- Fr$_3$NaLi$_2$(BO$_3$)$_2$ (P-1, No. 2): r2SCAN meta-GGA EFG V$_{zz}$ (Na) 1.19 ×10²¹ V/m², η$_Q$(Na) 0.96, Na quadrupolar coupling magnitude 2.99 MHz, highest Na NQR frequency 1.71 MHz
- K$_3$YBi$_2$S$_6$ (C2/m, No. 12): HSE06 hybrid DFT calculated smallest direct gap 2.84 eV, calculated E$_g$^SOC 2.22 eV, calculated direct band gap with SOC 2.22 eV
- MgPtNbO$_6$ (P4$_2$nm, No. 102): r2SCAN meta-GGA ρλ along the worst axis 78.4 ×10⁻¹⁶ Ω m², spin polarisation of the current -98 %
- Ba$_8$IrPdAu$_2$ (P2/m, No. 10): r2SCAN meta-GGA formation energy per atom -0.47 eV per atom
- ZrO(SO4) (Pnma): r2SCAN meta-GGA hole effective mass along b 0.64 m_0
- Na$_2$NiRh$_3$F$_{12}$ (R-3m, No. 166): r2SCAN+U atomic volume 15.9 Å³ per atom
- Sr$_2$FeO$_3$S (P4/nmm, No. 129): r2SCAN meta-GGA 450 nm reflectance 25 %, 550 nm reflectance 23 %, 633 nm reflectance 30 %, 650 nm reflectance 29 %
- Na$_3$CePr$_2$S$_6$ (C2/m, No. 12): r2SCAN+rVV10 shifted to the HSE06 gap n$_∞$ 2.09, ion-clamped dielectric constant 4.36, refractive index n (λ = 589 nm) 2.15, static electronic birefringence 0.106, Δn(589 nm) 0.123, direct absorption edge (α = 1 μm⁻¹) 2.96 eV